Ba3Ga4Si2 (C2/m) was studied in PET-OMat-S (machine-learned potential), where its incompressibility equals 39 GPa.

NbW2Mo (Immm) was studied in r²SCAN+SOC, where its electronic density of states near the Fermi level (within about 0.4 eV) equals 0.427 states/eV per atom.

A Si substitutional on Ge in GeS2 (I-42d) (1 out of 16) was studied in SevenNet-0 (machine-learned potential), where its substitution energy equals -0.96 eV.

A (100)-oriented surface of TiV5 (Cmmm) (4.3 Å thick film) was studied in DFT (PBEsol), where its workfunction equals 4.40 eV.

A neutral vacancy on the B sublattice in Co4B6O13 (I-43m) (46-atom host supercell, chemical potentials taken from the elemental phases) was studied in r²SCAN+rVV10 (remark: not the ground state), where its energy of formation equals 8.56 eV.

A Pb substitutional on Sb in Sc6SbS4 (P21/m) (1 out of 4) was studied in DFT (PBEsol), where its substitution energy equals 1.03 eV.

Within HSE06 hybrid DFT, a P substitutional on Si (site 2 of 2) in Ti5Pt5Ge3Si2 (Cm) (1 out of 6) is found to have a calculated largest energy gap near the Fermi level of 1.438 eV and a calculated energy gap between occupied and unoccupied states of 0.000 eV.

Within vdW-DF2, NdRu2Ge2 (I4/mmm) is found to have a calculated band gap of 0.00 eV.

Within HSE06 hybrid DFT, a Mn substitutional on Fe in LiFeSi2O6 (C2/c) (1 out of 4) (remark: not the ground state) is found to have a calculated largest energy gap near the Fermi level of 3.239 eV, a calculated energy gap between occupied and unoccupied states of 3.239 eV, a net spin magnetisation per cell of 19 Bohr magnetons and a highest spin moment of any atom of 4.157 Bohr magnetons.

YFe3Ni2 (P6/mmm) was studied in DFT (PBEsol), where its electronic density of states near the Fermi level (within about 0.4 eV) equals 1.140 states/eV per atom, its spin polarization near E_F equals -37.29 % and its highest spin moment of any atom equals 2.236 Bohr magnetons.

Within r2SCAN meta-GGA, Cr8BC3 (P422) is found to have an electronic density of states near the Fermi level (within about 0.4 eV) of 0.816 states/eV per atom and a formation energy referenced to the I4/mcm phases of Cr2B and Cr2C of 3.186 meV atom⁻¹.

A neutral Li-on-Zr antisite defect in Rb2Li2ZrTe4 (C2) (simulation box of 36 atoms) was studied in r2SCAN meta-GGA, where its average outward displacement of the defect's nearest neighbors equals -0.168 Å and its largest displacement of a host atom equals 0.852 Å.